Calculated properties

| crystal | space group | functional | mean distance from Mo to its 2 nearest neighbours [Å] | mean distance from Ti to its 2 nearest neighbours [Å] |
|---|---|---|---|---|
| Ti2MoZr6N3 | C2/m | r2SCAN meta-GGA | 2.060 | 1.996 |